Simulation summary

* bare Ru(0001) surface, reaction AlEt3 → AlEt2* + Et* (AlEt3 = triethylaluminium) at a full inhibitor layer of (dimethylamino)trimethylsilane (bound by SiMe3(NMe2) → SiC5H14N* + ½ H2; 1.9 per nm²), supercell area of 1.57 nm²: optB88-vdW//r²SCAN+rVV10 (remark: not checked against measurements; the inhibitors move aside, over an unknown barrier; the top may be a constrained point on the way into the layer) transition-state energy (relative to the separated reactants) -0.17 eV
* HfO$_{2}$(-111) (monoclinic, hydroxylated, 2.3 terminal OH nm⁻² + 2.3 bridging OH nm⁻²), surface Hf atom (bonded to 6 O, and to F of the adsorbate; 1.9 Å below the adsorbate-free surface's top heavy atom) beside intact adsorbed hexafluorobutadiene, adsorbed at an areal density of 0.76/nm²: r²SCAN ΔSCF on r²SCAN+rVV10 geometries (remark: its lab check passed, but had no case like this; its calibration, in a metal, may not carry over; a bond of the surface opens; less sure for a transition metal in a compound) core-level Hf 4f7/2 binding energy (from the vacuum level of the adsorbate-free surface, calibrated to one measured line) 21.51 eV
* perovskite SrTiO3 with 2 Nb for Ti and 1 Sr vacancy in 8 formula units, lowest arrangement found, stress-free, space group P2, pseudocubic axes a ≤ b ≤ c: DFT (PBEsol) (remark: not checked against measurements) lattice constant a 3.882 Å, lattice constant b 3.892 Å, lattice constant c 3.947 Å, volume per formula unit 59.63 Å³, mean bond angle at the anions that join octahedra 169.2 degrees, largest deviation of a cell angle from 90° 0.1 degrees
* amorphous multicomponent oxide with In, Ga and Zn cations in a mole ratio of 1:3:2, H atom (neighbours Ga at 1.62 Å (which has 3 O), Zn at 2.16 Å (5 O), Zn at 2.18 Å (4 O); nearest O at 2.56 and 2.59 Å) at an O vacancy holding one H (charge +1; as H on metal; the missing O was bonded to 1 Ga and 3 Zn; nearest metals Ga at 1.7 Å, Zn at 2.1 Å, Zn at 2.1 Å, Zn at 2.3 Å and Ga at 3.0 Å): HSE06 on r²SCAN geometries (remark: such values missed their lab check, which had only other elements; a learned potential made the glass) quadrupole coupling C_Q of ²H 0.059 MHz, field-gradient asymmetry η 0.11
* bare Cu(111) surface, one impact of a neutral 25 eV Cl atom, normal incidence, impact parameters 0.71 and 1.90 Å to two top-layer Cu atoms, slab at 0 K, depth measured from the topmost host atom, positive inward: r²SCAN molecular dynamics (remark: one trajectory, not a mean) gain in potential energy (at 0.7 fs) -1.76 eV, gain in potential energy (at 5.9 fs) -2.72 eV, gain in potential energy (at 11 fs) -3.17 eV, gain in potential energy (at 16.3 fs) 3.83 eV, gain in potential energy (at 19.1 fs) 10.86 eV, gain in potential energy (at 25.6 fs) 1.72 eV
* OH-terminated amorphous SiO$_{2}$ (4.1 OH nm⁻²), reaction O-H* + Mo(cht)(CO)3 → O-Mo(CO)3(cht·H)* (Mo(cht)(CO)3 = tricarbonyl(cycloheptatriene)molybdenum) at a full inhibitor layer of acetic acid (bound by AcOH + OH* → C2H3O2* + H2O; 3.4 per nm²), less one molecule per cell,, surface cell area 1.45 nm², p = 10 Pa: transition-state theory on ωB97M-V//r²SCAN+rVV10 (remark: not checked against measurements; one patch of a glass that a learned potential made; the slab has a lower form; with estimated vibrations) Arrhenius activation energy of the reaction from the adsorbed state (250 °C) 1.37 eV, log10 of the rate constant of the reaction from the adsorbed state in s⁻¹ (250 °C) -1.6, log10 of the reverse rate constant in s⁻¹ (250 °C) 1.6, log10 of the forward rate per site in s⁻¹, ignoring the reverse reaction (250 °C) -8.5
* sinoite (Si$_{2}$ON$_{2}$), Cl substitutional on O: DD-RSH-CAM (remark: the carriers may be the host's own; the host's gap may be too wide; this method missed its lab check) transition level above valence band (+1/-1) 5.24 eV, transition level below conduction band (+1/-1) 2.87 eV
* amorphous multicomponent oxide with In, Ga and Zn cations in a mole ratio of 1:2:1, O atom (bonded to 1 In and 2 Ga at 1.84 to 2.24 Å), quenched sample no. 3, free of defects: HSE06 on r²SCAN geometries (remark: such values missed their lab check; a learned potential made the glass) quadrupole coupling C_Q of ¹⁷O 5.77 MHz
* β-Si$_{3}$N$_{4}$(10-10) with NH$_{2}$ and NH coverages of 4.5 and 4.5 nm⁻², etch step (*N)3Si(NH2) + HF(g) + HF(g) → (*N)2SiF(NH2) + *NH + HF(g) (HF breaking the Si-N back bond, with a second HF as the proton's relay), in-plane cell area of 1.32 nm²: HSE06-D3(BJ)//r²SCAN+rVV10 (remark: r2SCAN+rVV10 missed its lab check on barriers; a higher saddle may lie on the way; a lower path may exist; the saddle covers only a later part of the step) transition-state energy (relative to the separated reactants) 0.28 eV
* Ir(CF$_{3}$C(O)CC(CF$_{3}$)O) adsorbate on the Ir(111) slab: rev-vdW-DF2 shortest bond from adsorbate Ir to surface Ir 2.38 Å, shortest bond from adsorbate O to surface Ir 2.07 Å, shortest bond from adsorbate C to surface Ir 2.09 Å, longest O-C bond length within the adsorbate 1.41 Å, longest C-C bond length within the adsorbate 1.55 Å, Ir-O bond length within the adsorbate 1.91 Å
* polar orthorhombic (Pca21) Hf0.5Zr0.5O2 with Sc on 12.5% of the cation sites and Nb on 12.5% of the cation sites, stress-free, one quasi-random Hf12Zr12Sc4Nb4O64 cell, uniform polarization reversal with oxygen crossing the cation planes, through Pbcm: r2SCAN meta-GGA (remark: the same calculation in r2SCAN+rVV10 missed its lab check; real films switch at far lower fields) intrinsic coercive field from the path's steepest slope (forward) 16.6 MV/cm, intrinsic coercive field from the path's steepest slope (backward) 16.0 MV/cm
* gas-phase reaction SnH3(NHtBu) → SnH2 + tBuNH2: transition-state theory on CCSD(T)//PBE0-D3(BJ) (remark: not checked against measurements) log10 of the high-pressure rate constant in s⁻¹ (200 °C) -8.0, log10 of the high-pressure rate constant in s⁻¹ (300 °C) -4.3, log10 of the high-pressure rate constant in s⁻¹ (400 °C) -1.7